First-principles data

## MgIrNiGa (F-43m)
DFT-PBEsol results
electronic DOS in a window of about ±0.4 eV centered on the Fermi energy: 0.397 states/eV per atom
GH: 44.84 GPa
E_Hill: 123.6 GPa
single-crystal elastic constant C11: 185.6 GPa
single-crystal elastic constant C12: 161.3 GPa
single-crystal elastic constant C44: 98.65 GPa

## Mg1 Ni5, (010) thin film, ~11 Å thick, outermost Ni replaced by Pd
DFT (r2SCAN) results
electronic DOS in a window of about ±0.2 eV centered on the Fermi energy: 0.724 states/eV per atom
spin polarization near the Fermi level: -47.41 %
maximum site-projected spin moment: 0.701 μB

## rock-salt ZrC, Cd_Zr, 1-in-16 replacement
DFT (LDA) results
remark: doubtful: it includes the strain energy of another functional's geometry
substitution energy E_sub: 7.12 eV

## AlIn2GaTeSeS2 (Pm)
PET-OMAD-S+D3(BJ) (machine-learned potential) results
compression modulus: 41 GPa